Task: estimate the hybrid DFT (HSE06) result for LaSF (lanthanum sulfofluoride) (P-6m2).
Answer: lattice constant a 4.127 Å, lattice constant c 4.023 Å, density 5.315 g/cm³, mean distance to the nearest neighbour 2.628 Å and shortest distance between two atoms 2.383 Å
In experiments on LaSF (tetragonal PbFCl type, P4/nmm), the density is 5.54 g/cm³ (298 K, directly measured, not X-ray).

Task: estimate the DFT (PBEsol) result for CaZnGe (P-6m2).
Answer: lattice constant a 4.214 Å, lattice constant c 12.46 Å, density 4.631 g/cm³, mean distance to the nearest neighbour 2.680 Å and shortest distance between two atoms 2.433 Å